Compound  Space group  Theory  Remark  Mixing enthalpy (reference states: V and Cr, both in space group Im-3m) [meV atom⁻¹]
cubic V3Cr  Fm-3m  DFT (PBEsol)  doubtful  -35.15